Calculated properties

With PBE+U, we obtain for Li4Cr3Ni3O12 (space group F222) a calculated gap between filled and empty bands at the mesh's k-points, which can be wider than the band gap (0 if under 0.1 eV) of 0.00 eV.